Computed values

Crystal & Space group & Functional & Result \\
\hline
HfIrGa & Pnma, #62 & DFT (r2SCAN) & V$_{zz}$ at the Ir nucleus 24.5 ×10²¹ V/m²; electric field gradient asymmetry η at the iridium nucleus 0.83 \\
Cu$_5$Au$_2$Zn$_5$ & C2/m, #12 & DFT (r2SCAN) & V$_{zz}$ at the Au nucleus 9.61 ×10²¹ V/m²; electric field gradient asymmetry η at the gold nucleus 0.45; magnitude of the Au quadrupole coupling constant 127 MHz; highest NQR transition frequency for Au 65.7 MHz \\
Ca$_2$YOsO$_6$ & P2$_1$/c, #14 & DFT (r2SCAN) & V$_{zz}$ at the Os nucleus -3.06 ×10²¹ V/m²; electric field gradient asymmetry η at the osmium nucleus 0.94; magnitude of the Os quadrupole coupling constant 63.7 MHz; highest NQR transition frequency for Os 36.2 MHz \\
Nb5Mo4Au & P4/mmm & DFT (r2SCAN) & V$_{zz}$ at the Au nucleus -12.9 ×10²¹ V/m²; electric field gradient asymmetry η at the gold nucleus 0.00; magnitude of the Au quadrupole coupling constant 171 MHz; highest NQR transition frequency for Au 85.6 MHz \\
Y$_3$PtZn$_3$ & Imm2, #44 & DFT (r2SCAN) & V$_{zz}$ at the Pt nucleus 34.9 ×10²¹ V/m²; electric field gradient asymmetry η at the platinum nucleus 0.03 \\
Sc4PdPt2Zn & R-3m & DFT (r2SCAN) & V$_{zz}$ at the Pt nucleus 1.73 ×10²¹ V/m²; electric field gradient asymmetry η at the platinum nucleus 0.00 \\
Y$_2$RhPt & P4/mmm, #123 & DFT (r2SCAN) & V$_{zz}$ at the Rh nucleus 0.42 ×10²¹ V/m²; V$_{zz}$ at the Pt nucleus -2.45 ×10²¹ V/m²; electric field gradient asymmetry η at the platinum nucleus 0.00 \\
Sr$_8$NiAg$_2$ & C2/m, #12 & r2SCAN+rVV10 & V$_{zz}$ at the Ni nucleus -1.44 ×10²¹ V/m²; electric field gradient asymmetry η at the nickel nucleus 0.23; magnitude of the Ni quadrupole coupling constant 5.65 MHz; highest NQR transition frequency for Ni 2.85 MHz; V$_{zz}$ at the Ag nucleus 4.14 ×10²¹ V/m²; electric field gradient asymmetry η at the silver nucleus 0.40 \\
NiPt & P4/nmm, #129 & DFT (r2SCAN) & V$_{zz}$ at the Pt nucleus 2.38 ×10²¹ V/m²; electric field gradient asymmetry η at the platinum nucleus 0.00 \\
CaMn$_2$AsO$_4$ & C2, #5 & r2SCAN+U & V$_{zz}$ at the Ca nucleus -2.40 ×10²¹ V/m²; electric field gradient asymmetry η at the calcium nucleus 0.99; magnitude of the Ca quadrupole coupling constant 2.37 MHz; highest NQR transition frequency for Ca 0.454 MHz; V$_{zz}$ at the As nucleus -24.5 ×10²¹ V/m²; electric field gradient asymmetry η at the arsenic nucleus 0.56 \\
HfZrPdAu & P4mm & DFT (r2SCAN) & V$_{zz}$ at the Au nucleus -19.1 ×10²¹ V/m²; electric field gradient asymmetry η at the gold nucleus 0.00; magnitude of the Au quadrupole coupling constant 253 MHz; highest NQR transition frequency for Au 127 MHz \\
MnRhPdPt & Pmmm & DFT (r2SCAN) & V$_{zz}$ at the Pd nucleus -1.31 ×10²¹ V/m²; magnitude of the Pd quadrupole coupling constant 21.0 MHz; highest NQR transition frequency for Pd 5.80 MHz; V$_{zz}$ at the Pt nucleus -3.35 ×10²¹ V/m²; electric field gradient asymmetry η at the platinum nucleus 0.90 \\